Calculations on Sc8Ge2N2Se3S [C2/m] with r²SCAN yield a density of 4.621 g/cm³, an average distance from each atom to its closest neighbor of 2.495 Å, a lattice parameter a of 12.78 Å, a cell length b of 7.314 Å, a c lattice constant of 7.489 Å and an angle β between the conventional lattice vectors a and c of 124.6 deg.